Simulation summary

corundum (aluminium oxide), Hf_Al center, charge 0, spin 1/2, about C3 symmetry, nucleus: Al with 6 O at 1.85 to 1.99 Å, 5.02 Å from the atom with the most spin, mean of 3 alike by PBEsol on HSE06 geometries -> quadrupole coupling constant C_Q(²⁷Al) 2.37 MHz, spin density integrated over the atom's Voronoi cell 0.003 electrons
wurtzite AlN (P63mc), interstitial H next to interstitial N, charge -1, spin 1/2, about Cs symmetry, nucleus: Al with 4 N at 1.76 to 1.92 Å, 1.76 Å from the atom with the most spin by DD-PBE0 on HSE06 geometries (remark: this charge is never the stable one; the sign means little, as η is near 1) -> quadrupole coupling constant C_Q(²⁷Al) 9.57 MHz